DFT results

| compound | space group | case | method | remark | result |
|---|---|---|---|---|---|
| 2H-tungsten(IV) telluride | - | two-dimensional (2D) nanosheet, 1 layer thick | DFT (LDA) | - | IP 4.98 eV |
| PtAu | P-6m2 | (11-20) face, film thickness 8.3 Å | DFT-PBE | doubtful: it includes the strain energy of another functional's geometry | specific surface energy 1.44 J/m2 |